Calculated properties

Formula  Case  Theory  Remark  Energy relative to the mean of the two neighbouring charge states (positive if this form is never stable) [eV]
low-density a-InGaZnO4 (ρ = 5.24 g/cm³)  O vacancy (charge +1; the missing O was bonded to 2 In and 2 Zn; nearest metals In at 2.2 Å, Zn at 2.4 Å, In at 2.5 Å, Zn at 2.6 Å and Ga at 3.7 Å)  HSE06  not checked against measurements; a learned potential made the glass  0.62